Simulation summary

Within DFT (r2SCAN), Mg2SSe [I-42d] is found to have a second-order elastic constant C33 of 69.74 GPa, a second-order elastic constant C44 of 29.31 GPa, a Poisson's ratio (Hill) of 0.342, a polycrystalline P-wave velocity of 5.471 km s⁻¹, a S-wave velocity of the polycrystalline material of 2.680 km s⁻¹ and a Debye temperature from elastic constants of 309.4 K.